First-principles data

WC gives Bi4 Ca4 Cs2 K1 Rb1 in I4mm, tetragonal (remark: doubtful: it includes the strain energy of another functional's geometry) a mixing enthalpy with respect to P4mm CsRbCa₂Bi₂ and P4mm CsKCa₂Bi₂ of 0.064 meV per atom.